Calculations on HfZrZn₄ (Immm) with r2SCAN+SOC yield a density of states within about 0.2 eV of the Fermi level of 0.594 states/eV per atom.
With MS1, we obtain for a (110) slab of NaGaO₂ (I4̄2d) (3.7 Å thick film) (remark: doubtful: it includes the strain energy of another functional's geometry) a surface energy of 0.69 J/m².